compound	space group	system	theory	EA [eV]
Ba3Rh(CN)3	P63/m	(11-20) surface, ending in N (out of BaN) over Ba, CN, Ba (out of BaN) and BaCN, from the bulk band edges	r²SCAN	1.3